Calculated properties

r2SCAN meta-GGA run on GaAl2(PO4)3 (C2) finished: max. EO coefficient rij = 0.72 pm/V, (n³r)_max = 2.71 pm/V, maximum electro-optic figure of merit n³r/ε (ε along the field) = 0.56 pm/V
r2SCAN and r2SCAN+rVV10 run on AgIn3Se5 (P1) finished: max. EO coefficient rij = 7.06 pm/V, (n³r)_max = 149 pm/V, maximum electro-optic figure of merit n³r/ε (ε along the field) = 13.2 pm/V
r2SCAN and r2SCAN+U run on LaCoSeO6 (P312) finished: max. EO coefficient rij = 0.93 pm/V, (n³r)_max = 10.3 pm/V, maximum electro-optic figure of merit n³r/ε (ε along the field) = 0.69 pm/V
r2SCAN meta-GGA run on Ta3Sb(PO4)6 (R3) finished: max. EO coefficient rij = 2.45 pm/V, (n³r)_max = 13.7 pm/V, maximum electro-optic figure of merit n³r/ε (ε along the field) = 1.28 pm/V
r2SCAN and r2SCAN+rVV10 run on CdInPS (R3m) finished: max. EO coefficient rij = 3.09 pm/V, (n³r)_max = 59.9 pm/V, maximum electro-optic figure of merit n³r/ε (ε along the field) = 5.55 pm/V
r2SCAN meta-GGA run on LaY3O6 (C2) finished: max. EO coefficient rij = 0.40 pm/V, (n³r)_max = 3.03 pm/V, maximum electro-optic figure of merit n³r/ε (ε along the field) = 0.22 pm/V
r2SCAN meta-GGA run on CaTeO3 (P21) finished: max. EO coefficient rij = 2.55 pm/V, (n³r)_max = 15.7 pm/V, maximum electro-optic figure of merit n³r/ε (ε along the field) = 1.55 pm/V
r2SCAN and r2SCAN+rVV10 run on BaSrMgP2 (Cmc21) finished: max. EO coefficient rij = 4.17 pm/V, (n³r)_max = 81.9 pm/V, maximum electro-optic figure of merit n³r/ε (ε along the field) = 5.64 pm/V
r2SCAN meta-GGA run on Y2WO6 (P212121) finished: max. EO coefficient rij = 0.23 pm/V, (n³r)_max = 2.10 pm/V, maximum electro-optic figure of merit n³r/ε (ε along the field) = 0.12 pm/V
r2SCAN meta-GGA run on Zn2SiO4-II finished: max. EO coefficient rij = 0.18 pm/V, (n³r)_max = 1.06 pm/V, maximum electro-optic figure of merit n³r/ε (ε along the field) = 0.12 pm/V
r2SCAN and r2SCAN+rVV10 run on MgInGaSe4 (I-4) finished: max. EO coefficient rij = 3.99 pm/V, (n³r)_max = 55.9 pm/V, maximum electro-optic figure of merit n³r/ε (ε along the field) = 6.43 pm/V
r2SCAN meta-GGA run on SrCaB5O9Cl·H2O (P1) finished: max. EO coefficient rij = 5.30 pm/V, (n³r)_max = 24.5 pm/V, maximum electro-optic figure of merit n³r/ε (ε along the field) = 1.80 pm/V
r2SCAN and r2SCAN+rVV10 run on Mg2HgSe3 (Cc) finished: max. EO coefficient rij = 8.47 pm/V, (n³r)_max = 116 pm/V, maximum electro-optic figure of merit n³r/ε (ε along the field) = 10.8 pm/V
r2SCAN meta-GGA run on GePN3 (P21) finished: max. EO coefficient rij = 1.72 pm/V, (n³r)_max = 15.1 pm/V, maximum electro-optic figure of merit n³r/ε (ε along the field) = 1.76 pm/V
r2SCAN and r2SCAN+rVV10 run on KNdSiS4 (P21) finished: max. EO coefficient rij = 1.83 pm/V, (n³r)_max = 16.8 pm/V, maximum electro-optic figure of merit n³r/ε (ε along the field) = 1.48 pm/V
r2SCAN meta-GGA run on zinc-blende ZnO finished: max. EO coefficient rij = 4.29 pm/V, (n³r)_max = 41.0 pm/V, maximum electro-optic figure of merit n³r/ε (ε along the field) = 4.43 pm/V, real part of the refractive index = 2.123; vs expt.: ZnO (P63mc): refractive index = 2 (visible)